First-principles data

Lu2Rh3Ge in R-3m was studied in OFR2, where its calculated energy gap equals 0.00 eV.
Within PET-OMat-S (machine-learned potential), half-Heusler ZrRuTe is found to have a bulk modulus of 119 GPa.
Within PBEsol, Ge6SiC in R3m (-0.5% uniaxial strain along [0001]) is found to have an average DOS within approximately ±0.2 eV of the Fermi level of 0.083 states/eV per atom, an energy difference ΔE with respect to the unstrained lattice of 0.272 meV atom⁻¹ and a uniaxial normal stress (compression negative) of -0.888 GPa.
NiCu3 in P4/mmm was studied in PBEsol, where its volume equals 11.0 Å^3/atom.